Task: estimate the ωB97X-D3(BJ) result for gaseous Ru(CO)2(N2)⁺ (doublet, cation of: dicarbonyl(dinitrogen)ruthenium).
Answer: Hirshfeld spin population on the dinitrogen ligand 0.01